Computed values

Formula & Case & Functional & Remark & BE(Ir 4f7/2) relative to the Fermi edge with single-line experimental calibration [eV] & E_B(Ir 4f7/2) − E_B(substrate Ir 4f7/2) [eV] \\
\hline
Ir(111)-(2×2)-O (θ = 1/4, fcc sites) & surface Ir atom (bonded to 9 Ir, and to C of the adsorbate; 1.2 Å below the adsorbate-free surface's top heavy atom) beside reacted ZnMe2 (split into CH3Zn (on Ir) and CH3 (on Ir)), θ = 0.98 nm⁻² & RPBE ΔSCF on r²SCAN+rVV10 geometries & its lab check passed, but had no case like this; other products may be lower & 60.37 & -0.44 \\